DFT results

DFT-r2SCAN gives ordered Mg0.8Zn0.2Se (R3m) a computed smallest direct gap of 2.542 eV. LAK predicts that gallium orthotantalate (GaTaO4) (Pnc2) (remark: doubtful: it includes the strain energy of another functional's geometry) has a formation energy from the elements of -2.8 eV per atom. DFT-r2SCAN gives Nb2Pd (I4/mcm) (ε_biax = -0.8% in the (001) plane) a density of states within about 0.2 eV of the Fermi energy of 1.034 states/eV per atom, a strain energy of 2.407 meV/atom and a mean biaxial stress (tension positive) of -2.962 GPa. HSE12s predicts that Sr3In2O5Se (P4/mmm) has a mean atomic volume of 17 Å³/atom. DFT-r2SCAN predicts that LaYIrPd (F-43m) has a mean atomic volume of 22 Å³/atom. DFT (LDA) predicts that CdRhNiPb (F-43m) has a density of states within about 0.2 eV of the Fermi energy of 0.745 states/eV per atom and a Fermi velocity averaged over the Fermi surface of 4.697 10⁵ m/s. GAM predicts that ordered Hf0.5Ti0.5S2 (Pmn21) has a hole effective mass (harmonic mean over directions) of 1.068 m_0. r2SCAN+SOC gives Cs5HBr3F (Cm) a computed band gap of 3.5 eV. DFT-PBEsol predicts that GaAl2AsSb2 (P3m1) (remark: without LO-TO splitting) has a highest Γ-point phonon frequency of 353 cm^-1. DFT (LDA) predicts that GaPS2Se2 (C2) has a computed band gap of 1.7 eV. HISS predicts that Zn4SeS2Te (I-4) (under biaxial strain of +2% in the (100) plane, other dimensions fixed) has a computed smallest direct gap of 2.843 eV. r2SCAN+SOC gives MoSnO4 (P213) (ε_biax = +1.5% in the (001) plane) a strain energy of 0.967 meV/atom and a mean biaxial stress (tension positive) of 0.584 GPa. PET-OMat-S (machine-learned potential) predicts that VCuNi (P-6m2) (in the unit cell of VPtNi) has a wavenumber of the lowest-lying optical phonon at the Brillouin zone centre (negative if imaginary) of -106.4 cm^-1. DFT-HSE06 predicts that BaCaGa (P-1) has a mean atomic volume of 37 Å³/atom. optPBE-vdW gives ZrTi2MoGe2 (P4mm) a mean atomic volume of 17 Å³/atom. PET-OMat-S (machine-learned potential) predicts that Mn2AlPb (I4mm) has a G_Hill of 46.24 GPa, an aggregate Young's modulus Y (VRH) of 105.1 GPa, a stiffness matrix element C11 of 134.6 GPa, a stiffness matrix element C12 of 13.37 GPa, a stiffness matrix element C13 of 2.55 GPa and a stiffness matrix element C33 of 128.7 GPa.